Calculated properties

B3LYP-D4/C-PCM run on transition state in the aqueous cleavage of the Sn-O bond of Sn(OH)3-OZn(OH)(H2O)2 (a cluster model of an oxide of In, Ga, Zn or Sn, such as IGZO or ITO) by water, 3 further explicit waters, in pure water, hydrolysis; at this point: Sn-O breaks finished: distance between the central Sn and the leaving O = 3.256 Å, absolute value of the imaginary frequency = 72 cm^-1
LAK run on TiNi2Cu (space group Pmmn), r2SCAN structure, axes a < c < b finished: G/A (ballistic) across (111) = 0.625 ×10¹⁵ S/m²
RPBE//rev-vdW-DF2 run on the reaction Si3H8* + F* → SiH3SiH2SiH2* + HF* on Si-terminated C54-TiSi2(111) finished: activation barrier from reactants adsorbed at infinite separation = 1.52 eV
r²SCAN-D4//ωB97X-D3(BJ) run on gaseous SiMe3(NCO), name: (isocyanato)trimethylsilane (remark: not checked against measurements; the ion is at best metastable; a dipole-bound anion wouldn't show in this basis) finished: EA_ad = -0.54 eV
HSE06 ΔSCF on r²SCAN+rVV10 geometries run on a-HfO2 (6.7 OH/nm²), C atom (bonded to 3 H and N; one of 6 alike) of intact adsorbed ZrCp(NMe2)3, adsorption density 0.84 nm⁻² (remark: not checked against measurements; one small patch, and a learned potential made the glass; a bond of the surface opens) finished: C 1s core-level shift relative to C bonded to 3 H and N in gas-phase ZrCp(NMe2)3 = -0.89 eV
ωB97M-V without VV10//ωB97X-D3(BJ) run on gaseous OsBr2, name: osmium dibromide finished: total dipole moment = 0.01 D
HSE run on aluminum arsenide (AlAs), V(As) center, most stable configuration of each charge state (remark: not checked against measurements) finished: E_f(strained) − E_f(unstrained) for q = -1 at E_F = E_VBM, hydrostatic ΔV/V_0 = -1.5% = -190 meV, E_f(strained) − E_f(unstrained) for q = -1 at E_F = E_VBM, hydrostatic ΔV/V_0 = +1.5% = 170 meV, formation energy relative to the unstrained crystal at -2% biaxial strain in the (001) plane, most stable orientation, defect charge -1, Fermi energy at the valence band edge = -751 meV, formation energy relative to the unstrained crystal at +2% biaxial strain in the (001) plane, most stable orientation, defect charge -1, Fermi energy at the valence band edge = -77 meV, formation enthalpy change of the defect in charge state -1 with uniaxial loading along [110] to -1% strain, preferred orientation, Fermi energy at the valence-band edge = -219 meV, formation enthalpy change of the defect in charge state -1 with uniaxial loading along [110] to +1% strain, preferred orientation, Fermi energy at the valence-band edge = -20 meV
LC-ωPBE-D3(BJ)/SMD//B3LYP-D4 run on aqueous cleavage of the Si-O bond of Si(OH)3-OAl(OH)3⁻ (a cluster model of a silicate of Al) by H3PO4, microsolvated by 3 extra waters, 1 mol/L etchant, associative route (remark: this method missed its lab check; includes the metal's uptake of water; the metal may hold too few waters; forms with a further bridge, which can be much lower, were left out) finished: relative Gibbs energy of the pre-reactive complex (25 °C, separated reactants as zero) = -18.5 kJ mol⁻¹, ΔG_TS1 relative to the sum of the isolated reactants (Si–O bond making, T = 25 °C) = 52.6 kJ mol⁻¹, ΔG(INT1, adduct) at 25 °C relative to separated reactants = 37.4 kJ mol⁻¹, Gibbs free energy of the second transition state (H transfer) relative to the separated reactants at 25 °C = 43.3 kJ mol⁻¹, Gibbs free energy of the second intermediate (adduct) relative to the separated reactants at 25 °C = 38.9 kJ mol⁻¹, G(TS3, Si-O breaking) − ΣG(isolated reactants) at 25 °C = 55.8 kJ mol⁻¹
r²SCAN+rVV10//rev-vdW-DF2 run on CH2CO/W(110) (remark: the same calculation in rev-vdW-DF2 missed its lab check on binding energies) finished: G_ads (harmonic), 10 Pa, 200 °C = -1.94 eV, G_ads (harmonic), 10 Pa, 300 °C = -1.66 eV, G_ads (harmonic), 10 Pa, 400 °C = -1.39 eV
optB86b-vdW on r²SCAN geometries run on trigonal tantalum carbide (Ta2C) (space group P-3m1, #164), V(Ta)^× center, Δμ_i ≤ 0 and vacancy E_f ≥ 0 as the only bounds on the rich limits, no limits from other compounds (remark: not checked against measurements) finished: defect formation energy (Ta-rich) = 5.49 eV, defect formation energy (C-rich) = 4.50 eV
r²SCAN+rVV10 run on unsupported 4-cation-layer (001) slab cleaved from ferroelectric o-Hf0.5Zr0.5O2 (Pca21), polar axis along c, alternating Hf and Zr planes, 2 H2O adsorbed on each surface and 1 H⁺ transferred from the positive to the negative surface per 26 Å² cell (remark: not checked against measurements; sensitive to the arrangement of H; the k-mesh can miss a band edge) finished: IP of the P+ surface = 6.02 eV, ionization potential (IP) of the negative polar face = 5.60 eV, electron affinity (EA) on the face with positive polarisation charge = 1.42 eV, EA of the negatively polarized surface = 1.00 eV, theoretical band gap E_g (counting any surface states) = 4.60 eV
r²SCAN+rVV10//rev-vdW-DF2 run on scission of CH3CH2CH2* into CH3CHCH2* and H* on the (011) face of IrSi terminated by Si (axes b < a < c) (remark: the same calculation in rev-vdW-DF2 missed its lab check) finished: activation energy (E_a) relative to the adsorbed reactant state = 1.06 eV
GGA-PBEsol run on Mo, Ga(Mo) center (remark: this method missed its lab check) finished: V_rel = -1.3 Å3, slope of the defect formation energy versus biaxial strain in the (110) plane (tensile positive) = 25 meV/%, dE_f/dε (uniaxial stress ∥ [100], tensile ε > 0) = 11 meV/%
r²SCAN+rVV10 run on (2×1)-reconstructed Si(100) surface with each dimer atom capped by a single F, etch step (*Ge)2(*SiF)SiF + HF(g) → (*Ge)(*SiF)SiF2 + *GeH (HF breaking the Si-Ge back bond; Ge in place of two of the site's Si neighbours), lateral cell size: 1.18 nm² (remark: not checked against measurements) finished: E_ads = E(surface + reactant) − E(surface) − E(reactant) = -0.41 eV, energy of reaction (infinitely separated reactants to product) = -0.70 eV
B2GP-PLYP-D3(BJ)//ωB97X-D3(BJ) run on dissociative electron attachment to gas-phase CH2Br yielding CH2⁻ + Br (remark: not checked against measurements) finished: reaction threshold energy from thermochemistry at 0 K = 2.77 eV
harmonic transition-state theory on rev-vdW-DF2 run on reaction Rh(acac)(CO)2* → Rh(CH3C(O)CHC(CH2)O)(CO)2* + H* on Rh(111) precovered with 1.3 acac per nm², 1.57 nm² cell, acac: acetylacetonate (remark: this method missed its lab check on clean surfaces' barriers; may be too fast, as any rise to the separated fragments isn't counted) finished: log10 of the forward rate constant in s⁻¹ at 200 °C = 9.0, log10 of the forward rate constant in s⁻¹ at 300 °C = 9.6, log10 of the forward rate constant in s⁻¹ at 400 °C = 10.1, log10 of the reactive sticking coefficient at 300 °C, neglecting site blocking by the layer = 0.0
r²SCAN run on tetragonal intermetallic Ru2Al3 (space group I4/mmm, #139), Ni(Al) center, crystallographic Al site with multiplicity 4 and Wyckoff letter e (remark: it's magnetic in only some functionals) finished: relaxation volume in a 245-site supercell = -2.9 Å3, minimum interatomic distance between the defect atom and Al = 2.54 Å, off-centre displacement of the Ni defect atom from its site = 0.14 Å, Q_Bader(Ni), defect atom = -0.55 e, μ_Ni of the defect atom (local, > 0 if aligned with the cell moment) = 0.77 μ_B
PBE0-D3(BJ)//ωB97X-D3(BJ) run on gas-phase dissociative electron attachment e⁻ + Ir(MeCp)(CO) → Ir(MeCp)⁻ + CO (remark: not checked against measurements; a ground state's spin is unsure) finished: reaction threshold energy from thermochemistry at 0 K = 2.10 eV
ωB97M-V//ωB97X-D3(BJ) run on Ru(C4H6)(CO)2⁺ + CO dissociation channel of isolated Ru(C4H6)(CO)3⁺, ligand: butadiene (remark: not checked against measurements; far from the other functionals) finished: 0 K dissociation energy = 1.07 eV
HSE run on H_i near the interface of Al0.25Ga0.75N grown pseudomorphically on GaN(0001), 5.0 Å into the Al0.25Ga0.75N from interface 1, the Ga face, (0001), of GaN against Al0.25Ga0.75N, bonded to 1 Ga + 1 N at charge +1, bonded to 1 Al + 2 Ga at charge -1 (remark: one site in one model; this method missed its lab check) finished: E_t − E_v (+1/-1), GaN = 2.83 eV, E_c − E(+1/-1), GaN = 0.39 eV, E_t − E_v (+1/-1), Al0.25Ga0.75N = 2.99 eV, E_c − E(+1/-1), Al0.25Ga0.75N = 0.72 eV
PBEsol ΔSCF on HSE06 geometries run on HfO2 film on the Ga-terminated GaAs(001) substrate, Ga atom (bonded to 1 H at 1.55 Å, 1 O at 1.87 Å and 2 As at 2.43 to 2.44 Å; 0.6 Å into the GaAs from the interface) in a stack (remark: atoms' shifts narrowly missed their lab check; one small model of the interface) finished: E_B − ⟨E_B⟩ for Ga 2p (average taken inside the GaAs) = -0.24 eV, initial-state component of the gallium 2p chemical shift from the mean peak position inside the GaAs = -0.64 eV, final-state contribution to the Ga 2p core-level shift relative to the mean line inside the GaAs = 0.40 eV
r²SCAN+rVV10//rev-vdW-DF2 run on elementary step Nb(CO)4* + * → Nb(CO)3* + CO* on Si-terminated NbSi2(10-12) (remark: this method puts whole depositions too far uphill; the surface itself rearranges) finished: reaction energy E_rxn, non-interacting separate adsorbates = -0.37 eV
PBE0-D3(BJ) run on gas-phase reaction GaMe2(OMe) → GaMe(OMe) + Me (remark: not checked against measurements) finished: bond strength as the dissociation enthalpy at T = 298 K = 303.8 kJ mol⁻¹, ΔS(298 K, 1 bar) for the reaction = 157 J/(mol K)
GGA-PBEsol run on monoclinic HfO2, space group P21/c, doped with yttrium (6.25% of cation sites) and containing 1.56% compensating oxygen vacancies, zero external stress, random alloy modelled by one Hf30Y2O63 SQS (remark: not checked against measurements) finished: energy relative to the polar orthorhombic Pca2_1 phase = -49.6 meV per formula unit